MACE-MPA-0 (machine-learned potential) predicts that In2CS (No. 156) has a heat of formation of 0.3 eV/atom. PET-OMat-S (machine-learned potential) predicts that Mg3Hg3S5Se (No. 156) has a polycrystalline shear modulus in the Voigt-Reuss-Hill approximation of 17.27 GPa, a VRH Young's modulus of 46.53 GPa, a C11 of 75.06 GPa, a C12 of 42.45 GPa, a C13 of 34.27 GPa and a C33 of 83.65 GPa. HSE06 gives Al2O3 (No. 148) (uniaxial strain ε = +2% along [0001]) a theoretical bandgap energy of 7.6 eV. When unstrained Al2O3 (α (sapphire), R-3c) is measured, the band gap is 8.8 eV. MS2 predicts that SnMoTe4 (No. 10) has a theoretical bandgap energy of 0.0 eV.